With DFT (r2SCAN), we obtain for the Li-Ir compound LiIr3 [#44] (remark: not checked against measurements) a share of the projected density of states at the Fermi level (Li s orbitals) of 1 %, a share of the projected density of states at the Fermi level (Li p orbitals) of 1 %, a share of the projected density of states at the Fermi level (Ir s orbitals) of 3 %, a share of the projected density of states at the Fermi level (Ir p orbitals) of 4 % and a share of the projected density of states at the Fermi level (Ir d orbitals) of 90 %.